{"compound": "amorphous Ga-Zn-O with Ga:Zn = 5:1", "system": "O atom (bonded to 3 Ga; 2.89 Å from the defect) at an O vacancy holding one H (charge -1; as H on metal; the missing O was bonded to 3 Ga and 1 Zn; nearest metals Ga at 1.6 Å, Ga at 1.7 Å, Ga at 2.3 Å, Zn at 2.6 Å and Ga at 3.4 Å)", "method": "HSE06 on r2SCAN geometries", "remark": "such values missed their lab check; a learned potential made the glass; metals trap two of the electrons", "quadrupole coupling C_Q of ¹⁷O [MHz]": 4.10}
{"compound": "amorphous In2O3", "system": "O atom (bonded to 4 In at 2.14 to 2.39 Å), defect-free, quenched sample 5", "method": "LAK on r2SCAN geometries", "remark": "such values missed their lab check; a learned potential made the glass", "quadrupole coupling C_Q of ¹⁷O [MHz]": 2.23}
{"compound": "aluminium nitride (AlN)", "system": "lithium substituting for aluminum paired with magnesium substituting for aluminum, charge 0, spin 3/2, about Cs symmetry, nucleus: Al with 4 N at 1.86 to 1.89 Å, 1.86 Å from the atom with the most spin, mean of 2 alike", "method": "DD-PBE0 on HSE06 geometries", "quadrupole coupling eQVzz/h of ²⁷Al [MHz]": 2.13, "net spin on the atom (in its Voronoi cell) [electrons]": -0.001}
{"compound": "Ge–O bond cleavage in Ge(OH)3-OSiH3 (a cluster model of SiGe oxide) by HF in aqueous solution", "system": "no additional explicit waters, 1 M etchant, associative pathway", "method": "ωB97M-V/SMD//B3LYP-D4", "remark": "this method missed its lab check", "electronic energy of the reactant complex relative to the separated reactants [kJ/mol]": -29.1, "electronic energy of the first transition state relative to the separated reactants (Ge-F forms and H transfer) [kJ/mol]": 25.4, "electronic energy of the first intermediate relative to the separated reactants (adduct) [kJ/mol]": -59.5, "electronic energy of the second transition state relative to the separated reactants (H transfer) [kJ/mol]": 29.4, "electronic energy of the second intermediate relative to the separated reactants (adduct) [kJ/mol]": -40.4, "electronic energy of the third transition state relative to the separated reactants (Ge-O breaks) [kJ/mol]": -33.5}
{"compound": "zirconium mononitride (ZrN)", "space_group": "No. 225", "system": "isotropic in-plane tensile strain, (111) orientation, out-of-plane lattice spacing optimized", "method": "r2SCAN meta-GGA", "remark": "past the first instability in r2SCAN", "distance between the Zr-N neighbours that the load stretches most (at 20% biaxial strain) [Å]": 2.408}
{"compound": "amorphous In-Ga-O with In:Ga = 1:1", "system": "interstitial H (charge -1; with two electrons trapped on metals)", "method": "r2SCAN meta-GGA", "remark": "not checked against measurements; a learned potential made the glass; with the core hole its sign may differ; some sites may ionize in a larger cell; some sites aren't minima in HSE06; most sites include a lasting rearrangement of the glass; most sites are probably less stable than at charge +1", "scatter (1σ) of the initial-state O 1s binding-energy shift (among 32 sites, each averaged over the O other than a hydroxyl's within 4 Å of the defect, relative to the same atoms without it) [eV]": 0.11}
{"compound": "the aqueous cleavage of the Hf-O bond of Hf(OH)3-OZr(OH)3 (a cluster model of doped or mixed HfO2) by H3PO4", "system": "3 further explicit waters, etchant at 1 mol/L, a path on which the metal first binds the new group", "method": "r2SCAN-D4/SMD//B3LYP-D4", "remark": "this method missed its lab check; includes the metal's uptake of water; the metal may hold too few waters; forms with a further bridge, which can be much lower, were left out", "Gibbs energy of the reactant complex relative to the separated reactants (25 °C) [kJ/mol]": -95.9, "Gibbs energy of the first transition state relative to the separated reactants (Hf-O forms, 25 °C) [kJ/mol]": -88.7, "Gibbs energy of the first intermediate relative to the separated reactants (with the bond whole and a new group other than water on the metal, 25 °C) [kJ/mol]": -140.8, "Gibbs energy of the second intermediate relative to the separated reactants (with the bond whole and a new group other than water on the metal, 25 °C) [kJ/mol]": -108.4, "Gibbs energy of the third transition state relative to the separated reactants (Hf-O breaks, 25 °C) [kJ/mol]": -92.7, "Gibbs energy of the product complex relative to the separated reactants (25 °C) [kJ/mol]": -118.6}
{"compound": "N diffusion along the coincidence interface of Mo(110) with bcc Ta(110)", "system": "9:8 lattice match, 19.5° rotation, strains of 1.1% and 1.1% in Ta", "method": "RPBE", "remark": "the same calculation in r2SCAN missed its lab check; an idealized interface; an atom of the conductor has entered the other material", "energy of the substitutional N above the most stable state of N there [eV]": 1.15}
{"compound": "a Ga vacancy near the interface of SiO2 on the polar faces of Al0.25Ga0.75N", "system": "3.2 Å into the Al0.25Ga0.75N from interface 1, the metal face, (0001), of Al0.25Ga0.75N against SiO2, at a site bonded to 4 N, Fermi level at the VBM of Al0.25Ga0.75N, against α-Ga", "method": "r2SCAN meta-GGA", "remark": "one site in one model; a broken-symmetry spin state; not checked against measurements", "formation energy (charge +1) [eV]": 7.03}
{"compound": "amorphous oxide with a metal composition of In:Ga:Zn = 1:4:1", "system": "O atom (bonded to 3 Ga; 2.91 Å from the defect) at an O vacancy holding one H (charge +1; as H on metal; the missing O was bonded to 2 Ga and 1 Zn; nearest metals Zn at 1.6 Å, Ga at 1.7 Å, Ga at 3.1 Å, Ga at 3.1 Å and Ga at 3.3 Å)", "method": "r2SCAN meta-GGA", "remark": "not checked against measurements; a learned potential made the glass; without the cell's charged background, about 0.2 eV higher per unit of positive charge; with the core hole its sign may differ", "initial-state O 1s binding-energy shift (relative to its element's mean in the defect-free film) [eV]": -0.31, "initial-state O 1s binding-energy shift (relative to the same atom without the defect) [eV]": -0.43}
{"compound": "isolated slab with 6 metal-atom layers built from bulk ferroelectric Pca21 HfO2 in the (100) orientation", "system": "polar axis [001], NH3-covered surfaces (1 NH3/25 Å² each)", "method": "HSE06 on r2SCAN+rVV10 geometries", "remark": "not checked against measurements; the bare film is only metastable; sensitive to the arrangement of H", "change in ionisation energy from the bare film (from the bulk band edge, mean of both faces) [eV]": -1.94}
{"compound": "amorphous In-Ga-O with In:Ga = 1:2", "system": "O atom (bonded to 1 In and 2 Ga; 3.59 Å from the defect) at an O vacancy (charge 0; the missing O was bonded to 2 In and 1 Ga; nearest metals In at 1.6 Å, Ga at 1.8 Å, In at 2.7 Å, Ga at 3.0 Å and Ga at 3.3 Å)", "method": "HSE06 on r2SCAN geometries", "remark": "such values missed their lab check; a learned potential made the glass", "quadrupole coupling C_Q of ¹⁷O [MHz]": -3.51}